First-principles data

When the oxidation by aqueous H2O2 of the Si–Si bond in silicon modeled as a SiH(SiH3)2–SiH3 cluster (stepwise oxidation mechanism, 4 additional explicit waters, etchant concentration 1 mol/L) is calculated with ωB97M-V/C-PCM//B3LYP-D4 (remark: this method missed its lab check; the change with temperature is unreliable), the log10 of the Eyring rate per bond in s⁻¹ (80 °C, 1 mol/L of etchant) is -10.2.
We ran r2SCAN on HSE06 geometries on Si on Hf's site next to Ti on Hf's site in monoclinic HfO2 in P21/c (charge -1, spin 1/2, about C1 symmetry, nucleus: Si with 4 O at 1.65 to 1.73 Å and 1 Ti at 2.83 Å, part of the defect, 2.83 Å from the atom with the most spin) and found that its net spin on the atom (in its Voronoi cell) is 0.002 electrons.
When an ordered alloy with Y on 1 of 16 W sites in W in Im-3m (neutral W15Y cell of symmetry Pm-3m, in tension along [100], other stresses relaxed) is calculated with DFT-r2SCAN, the true tensile stress (at 1% tensile strain) is 3.72 GPa, the true tensile stress (at 2.5% tensile strain) is 8.93 GPa, the true tensile stress (at 5% tensile strain) is 16.4 GPa, the true tensile stress (at 7.5% tensile strain) is 21.9 GPa, the true tensile stress (at 10% tensile strain) is 25.4 GPa and the true tensile stress (at 12.5% tensile strain) is 27.6 GPa.
When the reaction O-Mn(EtCp)* + H2S → O-Mn(SH)* + EtCpH (co-reactant's ligand exchange; following O-H* + Mn(EtCp)2 → O-Mn(EtCp)* + EtCpH; the grafted Mn is bonded to one O and one OH of the surface) on alpha-cristobalite SiO2 (101) surface, single silanol coverage 4.9 /nm² (1.63 nm² simulation cell) is calculated with rev-vdW-DF2//r2SCAN+rVV10 (remark: not checked against measurements), the adsorption energy before reaction (negative if bound) is -0.48 eV, the reaction energy (from the separated reactants to the separated products) is 0.18 eV, the reaction energy (from the separated reactants to the separated products, at the best site found) is 0.02 eV, the reaction energy (from the separated reactants to the adsorbed products, before desorption) is -0.57 eV and the desorption energy of the gaseous product is 0.75 eV.